* amorphous In-Ga-Zn oxide (In:Ga:Zn = 10:1:1), O atom (neighbours Ga at 1.90 Å (which has 4 O), In at 2.10 Å (5 O), In at 2.22 Å (5 O), In at 2.32 Å (6 O); 2.71 Å from the defect) at an O vacancy holding one H (charge +1; as H on metal; the missing O was bonded to 3 In; nearest metals In at 2.1 Å, In at 2.3 Å, In at 2.4 Å, In at 2.9 Å and Zn at 3.2 Å): LAK ΔSCF on r2SCAN geometries (remark: not checked against measurements; a learned potential made the glass; without the cell's charged background, about 0.2 eV higher per unit of positive charge) O 1s chemical shift in binding energy, referenced to the average of all O sites in the defect-free film 0.88 eV